DFT results

bare α-Al2O3(0001), surface Al atom (bonded to 3 O, and to C of the adsorbate; 0.4 Å above the adsorbate-free surface's top heavy atom) beside intact adsorbed pyrrole, coverage 0.73 per nm² by r²SCAN ΔSCF on r²SCAN+rVV10 geometries => Al 2p3/2 binding energy shift relative to the substrate peak -0.37 eV, initial-state Al 2p3/2 chemical shift referenced to the substrate signal -0.53 eV, Al 2p3/2 final-state shift vs. the substrate line 0.16 eV